DFT results

| Formula | System | Method | Remark | Result |
|---|---|---|---|---|
| a-GaZnO (Ga:Zn = 5:1) | O atom (bonded to 2 Ga and 1 Zn; 3.08 Å from the defect) at an O vacancy with one H 2.1 Å away (charge -1; as H on metal; the missing O was bonded to 3 Ga; the metals nearest to the vacant site are Ga at 1.5 Å, Ga at 1.7 Å, Ga at 2.5 Å, Ga at 3.5 Å and Zn at 3.5 Å) | HSE06 on r²SCAN geometries | such values missed their lab check; a learned potential made the glass; metals trap two of the electrons | oxygen-17 quadrupolar coupling C_Q 5.20 MHz |
| clean Ta(110) surface | C atom (bonded to H and 2 O, and to Ta of the surface) of intact adsorbed HCOOH, coverage 0.81 per nm² | r²SCAN on r²SCAN+rVV10 geometries | - | net Bader charge of the carbon atom in the ground state 0.51 e; Bader charge of C with the core hole (hole charge included) -0.23 e; Bader electrons gained by the adsorbate upon core-hole creation (overestimates the charge transfer) 0.71 |